DFT results

MoSi2 (moly disilicide), step running along the [1-10] direction on the (110) facet, C11b structure, unreconstructed single-layer step on the vicinal (3 3 -2) surface, 11.7 Å terraces, second-lowest-energy edge termination (PBEsol, midway chemical potentials), least-coordinated atom Si with 5 neighbours, stoichiometric by RPBE on rescaled PBEsol geometries (remark: such dipoles came out smaller than the few measured ones) => step-edge dipole p_step per unit cell along the step (positive if the work function drops) -0.277 D
Co (cobalt metal) (Fm-3m, cubic), open [11-2] step on the (111) surface, vicinal model: unreconstructed (243), single-height steps, terrace width = 7.3 Å by DFT-PBEsol (remark: such dipoles came out smaller than the few measured ones) => step-edge dipole p_step per unit cell along the step (positive if the work function drops) 0.443 D
W (wolfram) (Im-3m, cubic), step running along the [-111] direction on the (211) facet, vicinal model: unreconstructed (523), single-height steps, terrace width = 11.2 Å by LDA on rescaled PBEsol geometries (remark: rough, as it depends on the slab's thickness; such dipoles came out smaller than the few measured ones) => step-edge dipole p_step per unit cell along the step (positive if the work function drops) -0.034 D
NiSi2 (nickel disilicide), open [11-2] step on the (111) surface, fluorite-type, no reconstruction, one-trilayer-high step from the (375) vicinal surface, 9.5 Å wide terraces with full Si-Ni-Si termination, edge termination ranked third in stability by PBEsol at the midpoint of the chemical potential range, minimum coordination number 4 (on Ni), Si-deficient by 1 atom per period with respect to the crystal and its terraces by RPBE on rescaled PBEsol geometries (remark: rough, as it depends on the slab's thickness; such dipoles came out smaller than the few measured ones) => step-edge dipole p_step per unit cell along the step (positive if the work function drops) 0.061 D